Computed values

amorphous indium gallium zinc oxide with an atomic ratio of In:Ga:Zn = 1:1:2, O atom (bonded to 1 In and 2 Zn at 1.91 to 2.06 Å), quenched structure 7, no defects by HSE06 on r2SCAN geometries (remark: such values missed their lab check; a learned potential made the glass) → quadrupole coupling C_Q of ¹⁷O 5.32 MHz